First-principles data

When Ga2In2AlN5 (R-3m) is calculated with HSE, the density is 7.476 g/cm^3, the ⟨dNN⟩ is 2.158 Å, the unit-cell edge length a is 3.075 Å, the lattice parameter c is 37.94 Å and the mean bond length between the Ga site and its 6 nearest neighbours is 2.141 Å.